Relaxed structures from a DFT study of these cases:
- the etch step (*Si)2(*SiCl)SiCl + FNO(g) → (*Si)(*SiCl)SiClF + *Si(NO) (FNO breaking the Si-Si back bond) on Si(100)-(2×1), with one Cl on each dimer atom
- the etch step FNO(g) → F (held as an anion, near the surface but with no covalent bond to it) + NO (near the surface, with no covalent bond to it), with none of the surface's bonds parted, where the NO is held as a cation (the first reaction of FNO near the Si-Si back bond of (*Si)2(*SiCl)SiCl) on Si(100)-(2×1), with one Cl on each dimer atom

They can include metastable forms, forms that only their symmetry keeps from distorting, and reference structures, such as a clean host or a free molecule. Many lattices were held, and may come from another functional. Learned potentials proposed many of the starting structures, and made any amorphous part.

A slab (8 Cl, 1 F, 16 H, 1 N, 1 O and 56 Si atoms), relaxed in r2SCAN+rVV10 with the first 32 atoms held:
83
Lattice="10.8715 0 0 0 10.8715 0 0 0 27.5" pbc="T T F"
H 0.805 0.805 6.004
H 6.24 0.804 6
H 1.913 1.913 6.004
H 7.35 1.914 6
H 3.523 3.523 6.004
H 8.958 3.522 6
H 4.63 4.63 6.004
H 10.068 4.632 6
H 0.804 6.24 6
H 6.241 6.241 6.004
H 1.914 7.35 6
H 7.348 7.348 6.004
H 3.522 8.958 6
H 8.959 8.959 6.004
H 4.632 10.068 6
H 10.066 10.066 6.004
Si 0 0 6.927
Si 5.436 0 6.927
Si 2.718 2.718 6.927
Si 8.154 2.718 6.927
Si 0 5.436 6.927
Si 5.436 5.436 6.927
Si 2.718 8.154 6.927
Si 8.154 8.154 6.927
Si 4.077 1.359 8.286
Si 9.513 1.359 8.286
Si 1.359 4.077 8.286
Si 6.795 4.077 8.286
Si 4.077 6.795 8.286
Si 9.513 6.795 8.286
Si 1.359 9.513 8.286
Si 6.795 9.513 8.286
Si 8.134 0.017 9.641
Si 5.452 2.698 9.641
Si 10.851 2.744 9.637
Si 8.18 5.415 9.637
Si 2.691 5.459 9.642
Si 0.023 8.127 9.642
Si 5.416 8.174 9.641
Si 2.738 10.852 9.641
Si 1.357 1.369 10.919
Si 4.071 4.082 10.924
Si 6.805 6.793 10.919
Si 9.518 9.507 10.924
Si 6.796 1.36 11.065
Si 9.528 4.092 11.07
Si 1.353 6.789 11.082
Si 4.056 9.492 11.067
Si 0.008 0.002 12.236
Si 5.438 5.444 12.235
Si 2.716 2.721 12.253
Si 8.157 8.152 12.254
Si 8.167 2.73 12.443
Si 5.422 10.858 12.429
Si 0.004 5.44 12.496
Si 2.702 8.138 12.486
Si 9.572 1.302 13.692
Si 4.016 1.399 13.693
Si 6.738 4.135 13.691
Si 4.132 6.714 13.725
Si 6.835 9.452 13.693
Si 1.278 9.568 13.725
Si 1.431 4.011 13.778
Si 9.447 6.867 13.778
Si 2.232 0.477 14.92
Si 0.508 2.166 14.926
Si 4.976 3.164 14.896
Si 7.601 5.944 14.924
Si 5.913 7.668 14.919
Si 8.599 10.412 14.896
Si 3.302 4.893 14.962
F 1.412 6.847 15.033
Si 10.329 8.738 14.962
N 0.221 5.66 15.744
Cl 8.04 0.086 16.799
Cl 5.521 2.603 16.798
Cl 2.753 0.003 16.852
Cl 0.004 2.558 16.892
Cl 7.992 5.439 16.891
O 0.276 5.715 16.855
Cl 5.44 8.189 16.85
Cl 3.153 5.225 16.995
Cl 10.661 8.59 16.996

A slab (8 Cl, 1 F, 16 H, 1 N, 1 O and 56 Si atoms), relaxed in r2SCAN+rVV10 with the first 32 atoms held:
83
Lattice="10.8715 0 0 0 10.8715 0 0 0 27.5" pbc="T T F"
H 0.805 0.805 6.004
H 6.24 0.804 6
H 1.913 1.913 6.004
H 7.35 1.914 6
H 3.523 3.523 6.004
H 8.958 3.522 6
H 4.63 4.63 6.004
H 10.068 4.632 6
H 0.804 6.24 6
H 6.241 6.241 6.004
H 1.914 7.35 6
H 7.348 7.348 6.004
H 3.522 8.958 6
H 8.959 8.959 6.004
H 4.632 10.068 6
H 10.066 10.066 6.004
Si 0 0 6.927
Si 5.436 0 6.927
Si 2.718 2.718 6.927
Si 8.154 2.718 6.927
Si 0 5.436 6.927
Si 5.436 5.436 6.927
Si 2.718 8.154 6.927
Si 8.154 8.154 6.927
Si 4.077 1.359 8.286
Si 9.513 1.359 8.286
Si 1.359 4.077 8.286
Si 6.795 4.077 8.286
Si 4.077 6.795 8.286
Si 9.513 6.795 8.286
Si 1.359 9.513 8.286
Si 6.795 9.513 8.286
Si 8.131 0.022 9.641
Si 5.458 2.696 9.641
Si 10.85 2.74 9.641
Si 8.176 5.414 9.641
Si 2.696 5.458 9.641
Si 0.022 8.131 9.641
Si 5.414 8.176 9.641
Si 2.74 10.85 9.641
Si 1.359 1.359 10.917
Si 4.077 4.076 10.917
Si 6.795 6.795 10.917
Si 9.512 9.512 10.917
Si 6.795 1.359 11.074
Si 9.513 4.077 11.074
Si 1.359 6.795 11.074
Si 4.077 9.512 11.074
Si 0 0 12.236
Si 2.718 2.718 12.238
Si 5.436 5.436 12.236
Si 8.154 8.153 12.238
Si 5.436 0 12.47
Si 8.153 2.718 12.469
Si 0 5.436 12.471
Si 2.718 8.154 12.469
Si 9.578 1.292 13.716
Si 4.011 1.425 13.719
Si 1.425 4.011 13.719
Si 6.728 4.142 13.716
Si 4.142 6.727 13.715
Si 9.447 6.861 13.719
Si 6.861 9.447 13.719
Si 1.292 9.578 13.716
Si 2.212 0.503 14.927
Si 0.503 2.213 14.927
Si 4.931 3.223 14.928
Si 3.221 4.933 14.933
Si 7.649 5.939 14.928
Si 5.937 7.648 14.927
Si 10.37 8.656 14.932
Si 8.66 10.366 14.928
Cl 2.705 0.003 16.862
Cl 0.007 2.706 16.863
Cl 5.429 2.729 16.863
Cl 2.733 5.439 16.862
Cl 8.142 5.443 16.863
Cl 5.43 8.142 16.859
Cl 0.007 8.165 16.86
Cl 8.165 10.864 16.863
F 2.546 7.998 18.863
N 3.484 8.91 19.679
O 3.32 8.748 20.786

A slab (8 Cl, 1 F, 16 H, 1 N, 1 O and 56 Si atoms), relaxed in r2SCAN+rVV10 with the first 32 atoms held:
83
Lattice="10.8715 0 0 0 10.8715 0 0 0 27.5" pbc="T T F"
H 0.805 0.805 6.004
H 6.24 0.804 6
H 1.913 1.913 6.004
H 7.35 1.914 6
H 3.523 3.523 6.004
H 8.958 3.522 6
H 4.63 4.63 6.004
H 10.068 4.632 6
H 0.804 6.24 6
H 6.241 6.241 6.004
H 1.914 7.35 6
H 7.348 7.348 6.004
H 3.522 8.958 6
H 8.959 8.959 6.004
H 4.632 10.068 6
H 10.066 10.066 6.004
Si 0 0 6.927
Si 5.436 0 6.927
Si 2.718 2.718 6.927
Si 8.154 2.718 6.927
Si 0 5.436 6.927
Si 5.436 5.436 6.927
Si 2.718 8.154 6.927
Si 8.154 8.154 6.927
Si 4.077 1.359 8.286
Si 9.513 1.359 8.286
Si 1.359 4.077 8.286
Si 6.795 4.077 8.286
Si 4.077 6.795 8.286
Si 9.513 6.795 8.286
Si 1.359 9.513 8.286
Si 6.795 9.513 8.286
Si 8.129 0.027 9.638
Si 5.455 2.702 9.644
Si 10.845 2.742 9.638
Si 8.169 5.417 9.644
Si 2.701 5.456 9.643
Si 0.027 8.13 9.638
Si 5.416 8.17 9.643
Si 2.742 10.845 9.638
Si 1.358 1.358 10.903
Si 4.082 4.084 10.934
Si 6.788 6.79 10.935
Si 9.515 9.514 10.903
Si 6.792 1.366 11.073
Si 9.506 4.079 11.073
Si 1.366 6.793 11.073
Si 4.079 9.506 11.073
Si 0 0.001 12.222
Si 2.712 2.711 12.226
Si 8.162 8.161 12.226
Si 5.432 5.44 12.284
Si 5.436 -0.001 12.461
Si 8.141 2.731 12.476
Si 0.002 5.436 12.46
Si 2.729 8.144 12.477
Si 9.576 1.295 13.695
Si 4.008 1.421 13.702
Si 1.421 4.005 13.702
Si 9.453 6.865 13.701
Si 6.866 9.45 13.702
Si 1.294 9.579 13.699
Si 6.729 4.144 13.769
Si 4.136 6.734 13.778
Si 2.208 0.503 14.909
Si 0.498 2.208 14.908
Si 4.916 3.195 14.95
Si 7.678 5.958 14.948
Si 10.372 8.665 14.908
Si 8.665 10.373 14.909
Si 3.203 4.907 14.952
Si 5.964 7.667 14.951
F 5.398 5.475 16.392
Cl 5.391 2.465 16.827
Cl 2.429 5.328 16.83
Cl 8.409 5.491 16.827
Cl 5.539 8.441 16.828
Cl 2.664 0.008 16.857
Cl 8.218 0.012 16.855
Cl 10.858 2.655 16.853
Cl 0.006 8.209 16.854
N 5.09 5.789 18.098
O 5.756 5.143 18.711

A slab (8 Cl, 1 F, 16 H, 1 N, 1 O and 56 Si atoms), relaxed in r2SCAN+rVV10 with the first 32 atoms held:
83
Lattice="10.8715 0 0 0 10.8715 0 0 0 27.5" pbc="T T F"
H 0.805 0.805 6.004
H 6.24 0.804 6
H 1.913 1.913 6.004
H 7.35 1.914 6
H 3.523 3.523 6.004
H 8.958 3.522 6
H 4.63 4.63 6.004
H 10.068 4.632 6
H 0.804 6.24 6
H 6.241 6.241 6.004
H 1.914 7.35 6
H 7.348 7.348 6.004
H 3.522 8.958 6
H 8.959 8.959 6.004
H 4.632 10.068 6
H 10.066 10.066 6.004
Si 0 0 6.927
Si 5.436 0 6.927
Si 2.718 2.718 6.927
Si 8.154 2.718 6.927
Si 0 5.436 6.927
Si 5.436 5.436 6.927
Si 2.718 8.154 6.927
Si 8.154 8.154 6.927
Si 4.077 1.359 8.286
Si 9.513 1.359 8.286
Si 1.359 4.077 8.286
Si 6.795 4.077 8.286
Si 4.077 6.795 8.286
Si 9.513 6.795 8.286
Si 1.359 9.513 8.286
Si 6.795 9.513 8.286
Si 8.132 0.022 9.641
Si 5.458 2.696 9.641
Si 10.85 2.74 9.641
Si 8.176 5.413 9.64
Si 2.697 5.457 9.641
Si 0.022 8.131 9.641
Si 5.414 8.176 9.64
Si 2.74 10.849 9.64
Si 1.36 1.359 10.917
Si 4.077 4.076 10.918
Si 6.796 6.795 10.917
Si 9.513 9.513 10.917
Si 6.795 1.359 11.074
Si 9.512 4.076 11.074
Si 1.359 6.794 11.074
Si 4.077 9.512 11.074
Si 0.001 -0.001 12.237
Si 2.717 2.717 12.237
Si 5.438 5.435 12.237
Si 8.154 8.154 12.237
Si 5.435 0 12.47
Si 8.154 2.717 12.47
Si 0 5.434 12.47
Si 2.718 8.153 12.47
Si 9.58 1.292 13.716
Si 4.01 1.424 13.717
Si 1.424 4.009 13.718
Si 6.727 4.139 13.719
Si 4.142 6.727 13.717
Si 9.447 6.861 13.717
Si 6.862 9.447 13.717
Si 1.293 9.578 13.718
Si 2.215 0.502 14.931
Si 0.503 2.212 14.93
Si 4.932 3.217 14.934
Si 3.222 4.93 14.929
Si 7.649 5.938 14.926
Si 5.939 7.649 14.927
Si 10.367 8.657 14.929
Si 8.658 10.369 14.929
Cl 2.711 0.01 16.865
Cl 0.008 2.705 16.864
Cl 5.424 2.72 16.863
Cl 2.717 5.43 16.86
Cl 8.165 5.443 16.86
Cl 5.442 8.155 16.861
Cl 10.861 8.164 16.865
Cl 8.167 10.869 16.862
N 5.503 5.433 19.083
F 5.131 4.14 19.845
O 5.986 6.175 19.786

A slab (8 Cl, 1 F, 16 H, 1 N, 1 O and 56 Si atoms), relaxed in r2SCAN+rVV10 with the first 32 atoms held:
83
Lattice="10.8715 0 0 0 10.8715 0 0 0 27.5" pbc="T T F"
H 0.805 0.805 6.004
H 6.24 0.804 6
H 1.913 1.913 6.004
H 7.35 1.914 6
H 3.523 3.523 6.004
H 8.958 3.522 6
H 4.63 4.63 6.004
H 10.068 4.632 6
H 0.804 6.24 6
H 6.241 6.241 6.004
H 1.914 7.35 6
H 7.348 7.348 6.004
H 3.522 8.958 6
H 8.959 8.959 6.004
H 4.632 10.068 6
H 10.066 10.066 6.004
Si 0 0 6.927
Si 5.436 0 6.927
Si 2.718 2.718 6.927
Si 8.154 2.718 6.927
Si 0 5.436 6.927
Si 5.436 5.436 6.927
Si 2.718 8.154 6.927
Si 8.154 8.154 6.927
Si 4.077 1.359 8.286
Si 9.513 1.359 8.286
Si 1.359 4.077 8.286
Si 6.795 4.077 8.286
Si 4.077 6.795 8.286
Si 9.513 6.795 8.286
Si 1.359 9.513 8.286
Si 6.795 9.513 8.286
Si 8.132 0.022 9.641
Si 5.458 2.696 9.641
Si 10.85 2.74 9.641
Si 8.176 5.414 9.64
Si 2.696 5.457 9.641
Si 0.022 8.131 9.641
Si 5.414 8.176 9.64
Si 2.74 10.85 9.64
Si 1.359 1.359 10.918
Si 4.077 4.076 10.918
Si 6.795 6.795 10.916
Si 9.513 9.513 10.917
Si 6.795 1.359 11.075
Si 9.512 4.077 11.074
Si 1.359 6.794 11.074
Si 4.077 9.514 11.073
Si 0 0.001 12.237
Si 2.718 2.717 12.239
Si 5.437 5.436 12.236
Si 8.154 8.153 12.236
Si 5.435 0 12.47
Si 8.154 2.718 12.47
Si -0.001 5.435 12.471
Si 2.717 8.154 12.468
Si 9.58 1.293 13.718
Si 4.01 1.424 13.721
Si 1.423 4.008 13.719
Si 6.729 4.144 13.717
Si 4.144 6.731 13.715
Si 9.445 6.86 13.718
Si 6.861 9.446 13.715
Si 1.294 9.579 13.717
Si 2.216 0.499 14.936
Si 0.505 2.21 14.934
Si 4.933 3.222 14.93
Si 3.223 4.933 14.922
Si 7.647 5.94 14.931
Si 5.939 7.652 14.93
Si 10.365 8.66 14.924
Si 8.655 10.37 14.929
Cl 0.007 2.708 16.867
Cl 5.426 2.736 16.865
Cl 2.724 5.429 16.86
Cl 8.14 5.448 16.866
Cl 5.444 8.166 16.857
Cl 10.856 8.168 16.864
Cl 2.723 10.862 16.863
Cl 8.16 10.863 16.862
N 3.229 7.854 19.326
O 2.11 8.009 19.342
F 3.955 9.214 19.461

A slab (8 Cl, 1 F, 16 H, 1 N, 1 O and 56 Si atoms), relaxed in r2SCAN+rVV10 with the first 32 atoms held:
83
Lattice="10.8715 0 0 0 10.8715 0 0 0 27.5" pbc="T T F"
H 0.805 0.805 6.004
H 6.24 0.804 6
H 1.913 1.913 6.004
H 7.35 1.914 6
H 3.523 3.523 6.004
H 8.958 3.522 6
H 4.63 4.63 6.004
H 10.068 4.632 6
H 0.804 6.24 6
H 6.241 6.241 6.004
H 1.914 7.35 6
H 7.348 7.348 6.004
H 3.522 8.958 6
H 8.959 8.959 6.004
H 4.632 10.068 6
H 10.066 10.066 6.004
Si 0 0 6.927
Si 5.436 0 6.927
Si 2.718 2.718 6.927
Si 8.154 2.718 6.927
Si 0 5.436 6.927
Si 5.436 5.436 6.927
Si 2.718 8.154 6.927
Si 8.154 8.154 6.927
Si 4.077 1.359 8.286
Si 9.513 1.359 8.286
Si 1.359 4.077 8.286
Si 6.795 4.077 8.286
Si 4.077 6.795 8.286
Si 9.513 6.795 8.286
Si 1.359 9.513 8.286
Si 6.795 9.513 8.286
Si 8.132 0.021 9.642
Si 5.458 2.695 9.64
Si 10.849 2.74 9.64
Si 8.176 5.414 9.64
Si 2.696 5.458 9.641
Si 0.021 8.132 9.641
Si 5.414 8.176 9.64
Si 2.74 10.849 9.64
Si 1.358 1.358 10.916
Si 4.077 4.077 10.916
Si 6.796 6.796 10.917
Si 9.512 9.512 10.921
Si 6.795 1.359 11.074
Si 9.512 4.077 11.073
Si 1.358 6.795 11.074
Si 4.077 9.513 11.074
Si 0.001 0 12.239
Si 2.717 2.716 12.234
Si 5.437 5.437 12.234
Si 8.153 8.153 12.241
Si 8.153 2.719 12.468
Si 10.87 5.437 12.469
Si 2.718 8.154 12.469
Si 5.436 10.87 12.47
Si 9.577 1.294 13.718
Si 4.01 1.424 13.716
Si 1.423 4.009 13.712
Si 6.729 4.146 13.715
Si 4.146 6.731 13.714
Si 9.444 6.858 13.723
Si 6.858 9.445 13.722
Si 1.294 9.578 13.72
Si 2.214 0.505 14.93
Si 0.503 2.215 14.928
Si 4.933 3.222 14.922
Si 3.221 4.931 14.917
Si 7.648 5.937 14.938
Si 5.938 7.648 14.936
Si 10.367 8.658 14.928
Si 8.657 10.368 14.928
Cl 2.702 5.439 16.847
Cl 2.707 0.025 16.87
Cl 0.016 2.711 16.866
Cl 5.433 2.728 16.855
Cl 8.131 5.436 16.87
Cl 5.434 8.133 16.867
Cl 10.863 8.171 16.866
Cl 8.167 10.865 16.864
F 5.437 5.252 19.227
N 4.055 4.743 19.693
O 4.064 3.615 19.781

A slab (8 Cl, 1 F, 16 H, 1 N, 1 O and 56 Si atoms), relaxed in r2SCAN+rVV10 with the first 32 atoms held:
83
Lattice="10.8715 0 0 0 10.8715 0 0 0 27.5" pbc="T T F"
H 0.805 0.805 6.004
H 6.24 0.804 6
H 1.913 1.913 6.004
H 7.35 1.914 6
H 3.523 3.523 6.004
H 8.958 3.522 6
H 4.63 4.63 6.004
H 10.068 4.632 6
H 0.804 6.24 6
H 6.241 6.241 6.004
H 1.914 7.35 6
H 7.348 7.348 6.004
H 3.522 8.958 6
H 8.959 8.959 6.004
H 4.632 10.068 6
H 10.066 10.066 6.004
Si 0 0 6.927
Si 5.436 0 6.927
Si 2.718 2.718 6.927
Si 8.154 2.718 6.927
Si 0 5.436 6.927
Si 5.436 5.436 6.927
Si 2.718 8.154 6.927
Si 8.154 8.154 6.927
Si 4.077 1.359 8.286
Si 9.513 1.359 8.286
Si 1.359 4.077 8.286
Si 6.795 4.077 8.286
Si 4.077 6.795 8.286
Si 9.513 6.795 8.286
Si 1.359 9.513 8.286
Si 6.795 9.513 8.286
Si 8.131 0.024 9.641
Si 5.456 2.697 9.646
Si 10.866 2.727 9.632
Si 8.153 5.42 9.623
Si 2.696 5.461 9.641
Si 0.029 8.13 9.636
Si 5.415 8.172 9.638
Si 2.74 10.856 9.669
Si 4.09 4.098 10.924
Si 6.795 6.804 10.926
Si 9.53 9.523 10.906
Si 1.383 1.401 10.968
Si 9.466 4.036 11
Si 6.782 1.348 11.079
Si 1.351 6.786 11.075
Si 4.083 9.484 11.089
Si 0.017 0.001 12.237
Si 8.159 8.178 12.221
Si 2.746 2.799 12.31
Si 5.442 5.443 12.262
Si 10.771 5.411 12.356
Si 8.172 2.691 12.455
Si 2.73 8.118 12.501
Si 5.431 10.858 12.481
Si 9.584 1.259 13.727
Si 4.023 1.43 13.737
Si 1.289 4.08 13.673
Si 6.791 4.156 13.694
Si 9.444 6.851 13.659
Si 6.891 9.453 13.727
Si 1.337 9.597 13.705
Si 4.166 6.708 13.785
O 1.92 5.425 14.488
Si 0.466 2.241 14.945
N 3.315 5.592 14.854
Si 7.685 5.96 14.942
Si 10.454 8.584 14.86
Si 2.2 0.541 14.956
Si 5.31 2.922 15.019
Si 5.972 7.68 14.962
Si 8.746 10.279 14.961
Si 3.871 4.439 16.029
Cl 6.353 1.885 16.459
F 2.556 3.667 16.489
Cl 0.17 7.985 16.739
Cl 10.643 2.659 16.833
Cl 5.5 8.418 16.824
Cl 2.685 0.07 16.899
Cl 8.241 5.455 16.855
Cl 8.527 10.5 16.997
Cl 4.679 5.264 17.687

A slab (8 Cl, 1 F, 16 H, 1 N, 1 O and 56 Si atoms), relaxed in r2SCAN+rVV10 with the first 32 atoms held:
83
Lattice="10.8715 0 0 0 10.8715 0 0 0 27.5" pbc="T T F"
H 0.805 0.805 6.004
H 6.24 0.804 6
H 1.913 1.913 6.004
H 7.35 1.914 6
H 3.523 3.523 6.004
H 8.958 3.522 6
H 4.63 4.63 6.004
H 10.068 4.632 6
H 0.804 6.24 6
H 6.241 6.241 6.004
H 1.914 7.35 6
H 7.348 7.348 6.004
H 3.522 8.958 6
H 8.959 8.959 6.004
H 4.632 10.068 6
H 10.066 10.066 6.004
Si 0 0 6.927
Si 5.436 0 6.927
Si 2.718 2.718 6.927
Si 8.154 2.718 6.927
Si 0 5.436 6.927
Si 5.436 5.436 6.927
Si 2.718 8.154 6.927
Si 8.154 8.154 6.927
Si 4.077 1.359 8.286
Si 9.513 1.359 8.286
Si 1.359 4.077 8.286
Si 6.795 4.077 8.286
Si 4.077 6.795 8.286
Si 9.513 6.795 8.286
Si 1.359 9.513 8.286
Si 6.795 9.513 8.286
Si 8.116 0.024 9.636
Si 10.858 2.744 9.628
Si 2.699 5.463 9.638
Si 0.004 8.137 9.62
Si 5.419 8.164 9.645
Si 2.744 10.854 9.644
Si 5.451 2.7 9.661
Si 8.19 5.406 9.651
Si 1.365 1.387 10.916
Si 4.074 4.098 10.949
Si 6.82 6.797 10.938
Si 9.495 9.513 10.902
Si 1.341 6.8 11.023
Si 6.778 1.336 11.096
Si 9.539 4.059 11.083
Si 4.053 9.478 11.061
Si 10.78 0.091 12.182
Si 2.742 2.722 12.272
Si 5.512 5.383 12.28
Si 8.19 8.134 12.266
Si 2.558 8.241 12.428
Si 8.158 2.707 12.466
Si 0.073 5.407 12.454
Si 5.439 10.789 12.481
Si 1.217 9.704 13.583
Si 9.528 1.287 13.728
Si 4.027 1.367 13.701
Si 9.547 6.829 13.681
Si 1.41 3.949 13.773
Si 6.816 4.132 13.758
N 3.185 7.503 13.802
Si 6.941 9.434 13.775
Si 4.643 6.842 13.876
Si 2.194 0.496 14.906
Si 0.442 2.161 14.932
O 2.388 4.657 14.917
Si 10.465 8.63 14.855
Si 5.225 2.911 14.995
Si 7.878 5.868 15.002
Si 8.759 10.314 14.963
Si 6.332 7.661 15.194
Si 3.599 4.314 15.936
F 4.258 5.748 16.226
Cl 6.173 1.966 16.559
Cl 0.201 8.061 16.735
Cl 10.739 2.632 16.85
Cl 2.703 10.783 16.81
Cl 8.407 5.258 16.889
Cl 8.512 10.616 16.982
Cl 5.833 8.229 17.09
Cl 3.006 3.621 17.735

A slab (8 Cl, 1 F, 16 H, 1 N, 1 O and 56 Si atoms), relaxed in r2SCAN+rVV10 with the first 32 atoms held:
83
Lattice="10.8715 0 0 0 10.8715 0 0 0 27.5" pbc="T T F"
H 0.805 0.805 6.004
H 6.24 0.804 6
H 1.913 1.913 6.004
H 7.35 1.914 6
H 3.523 3.523 6.004
H 8.958 3.522 6
H 4.63 4.63 6.004
H 10.068 4.632 6
H 0.804 6.24 6
H 6.241 6.241 6.004
H 1.914 7.35 6
H 7.348 7.348 6.004
H 3.522 8.958 6
H 8.959 8.959 6.004
H 4.632 10.068 6
H 10.066 10.066 6.004
Si 0 0 6.927
Si 5.436 0 6.927
Si 2.718 2.718 6.927
Si 8.154 2.718 6.927
Si 0 5.436 6.927
Si 5.436 5.436 6.927
Si 2.718 8.154 6.927
Si 8.154 8.154 6.927
Si 4.077 1.359 8.286
Si 9.513 1.359 8.286
Si 1.359 4.077 8.286
Si 6.795 4.077 8.286
Si 4.077 6.795 8.286
Si 9.513 6.795 8.286
Si 1.359 9.513 8.286
Si 6.795 9.513 8.286
Si 8.13 0.027 9.639
Si 5.456 2.701 9.642
Si 10.845 2.742 9.639
Si 8.171 5.416 9.643
Si 2.702 5.455 9.642
Si 0.027 8.129 9.638
Si 5.416 8.17 9.643
Si 2.742 10.844 9.639
Si 1.356 1.355 10.904
Si 4.081 4.08 10.93
Si 6.79 6.788 10.931
Si 9.514 9.513 10.903
Si 6.793 1.367 11.074
Si 9.506 4.078 11.074
Si 1.367 6.793 11.073
Si 4.079 9.506 11.074
Si 2.71 2.71 12.224
Si 8.16 8.16 12.225
Si 10.87 10.87 12.223
Si 5.435 5.434 12.276
Si 5.436 0.002 12.46
Si 8.141 2.731 12.48
Si 0.002 5.435 12.46
Si 2.73 8.141 12.479
Si 9.577 1.294 13.699
Si 4.007 1.424 13.701
Si 1.424 4.006 13.701
Si 9.452 6.865 13.701
Si 6.865 9.452 13.701
Si 1.295 9.576 13.7
Si 6.725 4.145 13.77
Si 4.144 6.725 13.769
Si 2.209 0.501 14.908
Si 0.502 2.207 14.907
Si 7.676 5.96 14.949
Si 5.96 7.675 14.949
Si 10.37 8.664 14.91
Si 8.663 10.372 14.911
Si 4.914 3.196 14.956
Si 3.196 4.914 14.954
F 5.42 5.432 16.489
Cl 5.4 2.438 16.82
Cl 2.428 5.401 16.814
Cl 8.439 5.466 16.812
Cl 5.47 8.446 16.81
Cl 2.659 0.003 16.856
Cl 0.002 2.652 16.857
Cl 10.867 8.215 16.86
Cl 8.212 10.869 16.859
N 5.68 5.714 18.169
O 4.998 5.058 18.753
